Computed values

## Ni3Si (space group Pm-3m), He migration by the interstitial mechanism
RPBE + harmonic transition-state theory on rescaled r²SCAN geometries and vibrations results
remark: not checked against measurements; most of the impurity would be trapped at vacancies, so a measured diffusivity would be lower
log10 diffusivity (m²/s, T = 100 °C): -9.6
log10 diffusivity (m²/s, T = 400 °C): -8.0
log10 diffusivity (m²/s, T = 800 °C): -7.3
apparent activation energy of the diffusion coefficient at 400 °C: 0.26 eV
base-10 logarithm of the Arrhenius prefactor for diffusion in m²/s at 400 °C: -6.1

## trigonal divanadium nitride (space group P-31m, No. 162), diffusion of interstitial B, along the fastest diffusion direction, in the (001) plane
r²SCAN+rVV10 + harmonic transition-state theory on rescaled r²SCAN geometries and vibrations results
remark: not checked against measurements; the lowest interstitial has a host atom off its site, which may take a high barrier to reach; in the undisturbed crystal it would dissolve less, bind to vacancies more strongly and perhaps move faster; one saddle of the network is mostly a move of host atoms, with an assumed prefactor
log10 diffusivity (m²/s, T = 100 °C): -38.6
log10 diffusivity (m²/s, T = 400 °C): -24.2
log10 diffusivity (m²/s, T = 800 °C): -17.6
apparent activation energy of the diffusion coefficient at 400 °C: 2.39 eV
base-10 logarithm of the Arrhenius prefactor for diffusion in m²/s at 400 °C: -6.3

## hexagonal pentatitanium trisilicide (space group P63/mcm, No. 193), diffusion of interstitial S, fastest direction: [001]
r²SCAN + harmonic transition-state theory results
remark: not checked against measurements; a lower path may have been missed
log10 diffusivity (m²/s, T = 100 °C): -51.9
log10 diffusivity (m²/s, T = 400 °C): -31.6
log10 diffusivity (m²/s, T = 800 °C): -22.1
apparent activation energy of the diffusion coefficient at 400 °C: 3.38 eV
base-10 logarithm of the Arrhenius prefactor for diffusion in m²/s at 400 °C: -6.3

## HfN (space group Fm-3m), C migration by the interstitial mechanism, at rest C takes a site of N and pushes that atom out
PBEsol + harmonic transition-state theory on rescaled r²SCAN geometries and vibrations results
remark: not checked against measurements; most of the impurity would be trapped at vacancies, so a measured diffusivity would be lower; reaching this path from the most stable site may cost more
log10 diffusivity (m²/s, T = 100 °C): -39.2
log10 diffusivity (m²/s, T = 400 °C): -24.8
log10 diffusivity (m²/s, T = 800 °C): -18.1
apparent activation energy of the diffusion coefficient at 400 °C: 2.39 eV
base-10 logarithm of the Arrhenius prefactor for diffusion in m²/s at 400 °C: -6.9